First-principles data

monoclinic β-Ga₂O₃ (C2/m) with 2.5% of the Ga atoms replaced by Ce (9.5×10²⁰ cm⁻³), periodic array of neutral dopants, site beside 6 O, at the undoped r2SCAN lattice by r2SCAN (remark: not checked against measurements; dopant states pin the Fermi level, so the carrier count is an estimate) => change from spin-orbit coupling in the Fermi level's depth in the band (undoped host with as many electrons in rigid bands) 0.000 eV